(111) face of bare nickel, ordered monolayer of the thiol C12H10S (R-SH → RS* + ½ H2, R = biphenyl-4-yl), areal density 3.21 nm⁻², 1-molecule supercell
functional: optB88-vdW on rev-vdW-DF2 geometries
remark: not checked against measurements; noisy by about 0.05 eV
work function of the uncoated surface: 5.39 eV

(110) face of bare niobium, ordered monolayer of the carboxylic acid C11H5F17O2 (R-COOH → RCOO* + ½ H2, R = 1H,1H,2H,2H-perfluorodecyl), areal density 3.26 nm⁻², 1-molecule supercell
functional: BEEF-vdW on rev-vdW-DF2 geometries
remark: not checked against measurements
work function of the uncoated surface: 4.68 eV

clean θ-TaN(0001) (Ta-terminated), ordered monolayer of the phosphonic acid C6H7O3P (R-PO(OH)2 → RPO3H* + ½ H2, R = phenyl), areal density 3.84 nm⁻², 2-molecule supercell
functional: BEEF-vdW on rev-vdW-DF2 geometries
remark: not checked against measurements
work function of the uncoated surface: 5.25 eV

clean NiAl(110) surface, ordered monolayer of the phosphonic acid C10H6F17O3P (R-PO(OH)2 → RPO3* + H2, R = 1H,1H,2H,2H-perfluorodecyl), areal density 2.47 nm⁻², 2-molecule supercell
functional: optB88-vdW on rev-vdW-DF2 geometries
remark: not checked against measurements; noisy by about 0.05 eV
work function of the uncoated surface: 4.88 eV

unpassivated tetragonal W2N(001) slab with the β-Mo2N structure, ordered monolayer of the amine C12H27N (R-NH2 → RNH2*, R = dodecyl), areal density 3.64 nm⁻², 2-molecule supercell
functional: BEEF-vdW on rev-vdW-DF2 geometries
remark: not checked against measurements
work function of the uncoated surface: 4.18 eV

(111) face of bare iridium, ordered monolayer of the thiol C12H10S (R-SH → RS* + ½ H2, R = biphenyl-4-yl), areal density 4.49 nm⁻², 2-molecule supercell
functional: rev-vdW-DF2
remark: not checked against measurements
work function of the uncoated surface: 5.79 eV

(111) face of bare silver, ordered monolayer of the phosphonic acid C6H7O3P (R-PO(OH)2 → RPO3H* + ½ H2, R = phenyl), areal density 3.97 nm⁻², 2-molecule supercell
functional: optB88-vdW on rev-vdW-DF2 geometries
remark: not checked against measurements; noisy by about 0.05 eV
work function of the uncoated surface: 4.81 eV

bare RuO2(110), ordered monolayer of the thiol C18H38S (R-SH → RS* + H*, R = octadecyl, H* on a surface anion), 3.4 molecules per nm², 2 per cell
functional: rev-vdW-DF2
remark: not checked against measurements; r2SCAN+rVV10's magnetism here may be an artefact
work function of the uncoated surface: 5.68 eV

(111) face of bare aluminum, ordered monolayer of the phosphonic acid C12H11O3P (R-PO(OH)2 → RPO3H* + ½ H2, R = biphenyl-4-yl), areal density 4.15 nm⁻², 2-molecule supercell
functional: BEEF-vdW on rev-vdW-DF2 geometries
remark: not checked against measurements
work function of the uncoated surface: 4.28 eV

(110) face of bare tantalum, ordered monolayer of the amine C18H39N (R-NH2 → RNH2*, R = octadecyl), areal density 3.72 nm⁻², 2-molecule supercell
functional: optB88-vdW on rev-vdW-DF2 geometries
remark: not checked against measurements; noisy by about 0.05 eV
work function of the uncoated surface: 4.99 eV

(111) face of bare gold, ordered monolayer of the amine C4H11N (R-NH2 → RNH2*, R = butyl), areal density 4.58 nm⁻², 1-molecule supercell
functional: optB88-vdW on rev-vdW-DF2 geometries
remark: not checked against measurements; noisy by about 0.05 eV; without the herringbone reconstruction
work function of the uncoated surface: 5.46 eV

(0001) face of bare rhenium, ordered monolayer of the thiol C18H38S (R-SH → RS* + ½ H2, R = octadecyl), areal density 4.36 nm⁻², 2-molecule supercell
functional: optB88-vdW on rev-vdW-DF2 geometries
remark: not checked against measurements; noisy by about 0.05 eV
work function of the uncoated surface: 5.26 eV

(110) face of bare copper, ordered monolayer of the thiol C12H26S (R-SH → RS* + ½ H2, R = dodecyl), areal density 4.46 nm⁻², 2-molecule supercell
functional: rev-vdW-DF2
remark: not checked against measurements
work function of the uncoated surface: 4.72 eV